Computed values

monoclinic CdAg2SiSe2S2 [#5]
functional: hybrid DFT (HSE06)
computed band-gap energy: 1.72 eV

LaTiO2N [I212121]
functional: DFT (r2SCAN)
computed band-gap energy: 1.60 eV

orthorhombic ZnGeMoO6 [#60]
functional: hybrid DFT (HSE06)
computed band-gap energy: 3.78 eV

Tl2ZnB2O5 [P-1]
functional: DFT (r2SCAN)
computed band-gap energy: 3.11 eV